{"formula": "glassy In2O3", "case": "In atom (bonded to 5 O at 2.12 to 2.20 Å), defect-free quenched configuration #7", "xc": "r²SCAN with semicore states", "remark": "such values missed their lab check, which had only other elements; a learned potential made the glass", "quadrupole coupling C_Q of ¹¹⁵In [MHz]": 332}
{"formula": "amorphous SiO2 with 4.1 OH per nm²", "case": "reaction O-H* + O-Al(OiPr)2* → (O)2Al(OiPr)* + iPrOH (later ligand exchange; following O-H* + Al(OiPr)3 → O-Al(OiPr)2* + iPrOH; the grafted Al is bonded to one O and one OH of the surface), 1.45 nm² cell", "xc": "r²SCAN+rVV10", "remark": "one patch of a glass that a learned potential made", "highest occupied level of the slab (after the step, with any gaseous product gone, relative to vacuum) [eV]": -7.07, "lowest unoccupied level of the slab (after the step, with any gaseous product gone, relative to vacuum) [eV]": -1.79, "change in the cell's outward dipole (after the step, with any gaseous product gone, from the surface before the step) [e Å]": 0.04}
{"formula": "ferroelectric LiTaO3", "sg": "R3c", "case": "Pd on Ta's site, in the growth that favours it most, with chemical potentials relative to the elements of -0.08 eV for Pd and -8.51 eV for Ta", "xc": "r²SCAN with HSE06 band edges + a polaron self-interaction correction", "remark": "not checked against measurements", "formation energy with Fermi level at valence band top (charge 0) [eV]": 3.06}
{"formula": "amorphous gallium-zinc oxide (1:2 Ga:Zn)", "case": "O atom (bonded to 1 Ga and 2 Zn; 2.88 Å from the defect) at an O vacancy holding one H (charge -1; as H on metal; the missing O was bonded to 3 Ga; nearest metals Ga at 1.5 Å, Ga at 1.9 Å, Ga at 2.0 Å, Zn at 2.5 Å and Zn at 3.4 Å)", "xc": "r²SCAN", "remark": "not checked against measurements; a learned potential made the glass; it may ionize in a larger cell; metals trap two of the electrons, and in HSE06 such forms are almost never as stable as charge +1; without the cell's charged background, about 0.2 eV higher per unit of positive charge; with the core hole its sign may differ", "initial-state O 1s binding-energy shift (relative to its element's mean in the defect-free film) [eV]": -0.76, "initial-state O 1s binding-energy shift (relative to the same atom without the defect) [eV]": -0.36}